Calculated properties

crystal & symmetry & system & theory & substitution energy [eV] \\
\hline
tetragonal ScNb$_2$Al & P4/mmm, no. 123 & substitutional Mg impurity at the Sc site (Mg$_{Sc}$), sublattice concentration 1/8 & r²SCAN+D3(BJ) & 0.70 \\
trigonal AgCu$_3$Al$_6$ & P3m1, no. 156 & substitutional Pb impurity at the Al site (Pb$_{Al}$) (site 2 of 6), sublattice concentration 1/18 & GGA-PBEsol & 1.18 \\
orthorhombic Ga$_5$As$_3$Se$_3$ & Pmm2, no. 25 & substitutional Ge impurity at the As site (Ge$_{As}$) (site 1 of 2), sublattice concentration 1/12 & r²SCAN & 1.37 \\
cubic TiCoNiGa & F-43m, no. 216 & substitutional Hf impurity at the Ti site (Hf$_{Ti}$), sublattice concentration 1/8 & PET-OMat-S (machine-learned potential) & 0.11 \\